Simulation summary

With DFT-r2SCAN, we obtain for NiPt4Cu (space group P4/mmm, #123) a ρλ product along the least favorable axis of 9.85 ×10⁻¹⁶ Ω m² and a spin polarisation of the current of 18 %.